First-principles data

1. interstitial carbon close to the interface of SiO2 with the (11-20) face of 4H-SiC, 0.7 Å into the amorphous SiO2 from interface 2, bonded to 1 C + 1 O at charge +2, bonded to 1 C + 1 O + 1 Si at charge -2: r2SCAN meta-GGA (remark: one site in one model; the same calculation in HSE06 missed its lab check) ε(+2/0) − E_VBM, 4H-SiC 0.64 eV
2. amorphous In-Ga-Zn oxide (In:Ga:Zn = 1:4:1), Zn atom (bonded to 4 O at 1.88 to 1.97 Å), defect-free, quenched sample 7: HSE06 on r2SCAN geometries (remark: such values missed their lab check; a learned potential made the glass) ⁶⁷Zn quadrupole coupling constant (C_Q) 15.2 MHz
3. the reaction SiClOC(CH3)(CHC(CH3)(O))* → SiOC(CH3)(CHC(CH3)(O))* + Cl* on Sc/Si-terminated ScSi(010) (axes c < a < b): rev-vdW-DF2 (remark: this method missed its lab check) Ea from the adsorbed reactant 0.05 eV
4. amorphous In-Zn oxide (In:Zn = 2:1), In atom (bonded to 5 O; 2.54 Å from the defect) at interstitial H (charge +1; as a hydroxyl; nearest metals In at 2.5 Å, In at 2.6 Å, Zn at 2.7 Å, In at 2.8 Å and Zn at 2.9 Å): HSE06 on r2SCAN geometries (remark: such values missed their lab check, which had only other elements; a learned potential made the glass) nuclear quadrupole interaction constant C_Q(¹¹⁵In) -52 MHz